DFT results

formula; symmetry; system; method; remark; result
CuMnO2F2; Cmmm; -; r2SCAN+rVV10; -; magnetic moment 0.67 μB per atom
(110)-oriented MgZrN2 surface; I4_1/amd; t_film = 11.0 Å; DFT (PBEsol); -; computed smallest direct gap 0.845 eV
(001)-oriented TaNbWMo3 surface; P2_1/m; t_film = 8.5 Å; r2SCAN+SOC; doubtful: it includes the strain energy of another functional's geometry; surface energy 3.49 J/m²
Ga4AlP3As2; R3m; Si substituting for Ga (site 1 of 4), 1 in 16; hybrid DFT (HSE06); doubtful: it includes the strain energy of another functional's geometry; substitution energy 1.79 eV
(100)-oriented Ti2NiZn5 surface; I4/mmm; t_film = 9.6 Å; DFT (r2SCAN); doubtful; surface energy 1.47 J/m²
LaRhSn2; C2/m; strontium substituting for lanthanum (14-fold site), 1 out of 8; DFT (r2SCAN); -; density of states within about 0.4 eV of the Fermi level 0.468 states/eV per atom
NbMo; -; (110) slab, approximately 9 Å thick, with Ta on the outermost Nb sites; DFT (PBEsol); -; "mean distance to the nearest neighbour 2.667 Å; height between the outermost atoms 6.756 Å; distance from a replaced site to the nearest atom of the rest of the film 2.731 Å"
Y2Ga3Al3; R-3m; -; r2SCAN+rVV10; doubtful: it includes the strain energy of another functional's geometry; formation energy -0.52 eV per atom
Rb3HCl2; -; (11-20) film, about 9 Å thick ({110} on the underlying cubic axes); DFT (PBEsol); -; ionization energy 3.79 eV
In11GaAl6As18; P1; -; r2SCAN0; -; "computed widest gap near the Fermi level 1.973 eV; computed gap between filled and empty levels 1.973 eV"
SrPdAs; P6_3/mmc; silver substituting for palladium, 1 out of 8; hybrid DFT (HSE06); doubtful; density of states within about 0.4 eV of the Fermi level 0.327 states/eV per atom
Ti4CuBi2; I4/mcm; -; DFT (PBEsol); -; formation energy -0.20 eV per atom
AuGaS2; Ibam; -; r2SCAN+D3(BJ); -; formation energy -0.60 eV per atom
Sr2AuCu3As4; P-4m2; -; DFT (r2SCAN); -; "lattice constant a 4.375 Å; lattice constant c 10.16 Å"
Y4Se3S; Pm-3m; neutral selenium monovacancy, relative to the pure elements, supercell of 32 atoms; MS1; doubtful: it includes the strain energy of another functional's geometry; formation energy 3.46 eV
(110)-oriented calcium hexafluorotitanate surface; Fm-3m; t_film = 11.6 Å; hybrid DFT (HSE06); -; surface energy 0.53 J/m²